r²SCAN+rVV10 predicts that the (210) face of BaCu2Te2 (Pnma, #62) has an ionisation energy of 4.12 eV.
r²SCAN gives CoNi2Ga3 (P-3m1, #164) a maximum local magnetic moment of 1.25 Bohr magnetons, a magnetization of 0.00 T, a modulus of the electron spin polarization P(E_F) of 0.00 % and an energy advantage of parallel spin alignment over the best alternative arrangement of -12 meV per magnetic atom.
r²SCAN predicts that Hf2ZrNbWC5 (P63mc) has a ρ of 11.06 g cm⁻³, an energy above the lowest-energy combination of other phases of 28 meV atom⁻¹, an atomisation energy per atom of 7.87 eV atom⁻¹ and an electronic DOS g(E_F) of 0.23 per eV per atom.
r²SCAN gives the (10-14) face of Sr4Ru3O12 (R-3, #148) (remark: perhaps lowered by a distortion) a surface energy γ of 0.84 J/m².